IrTi<sub>4</sub>Al<sub>5</sub> (space group P4/mmm, no. 123)
functional: LDA
electronic density of states near the Fermi level (within about 0.2 eV): 0.817 states/eV per atom

VMo2 (space group P21/m)
functional: LDA
electronic density of states near the Fermi level (within about 0.2 eV): 0.631 states/eV per atom

TaWIrPt<sub>5</sub> (space group Amm2, no. 38)
functional: SG4
electronic density of states near the Fermi level (within about 0.2 eV): 0.643 states/eV per atom

Ti2MnPt2CuAl2 (space group P-4m2)
functional: HSE06
electronic density of states near the Fermi level (within about 0.2 eV): 0.115 states/eV per atom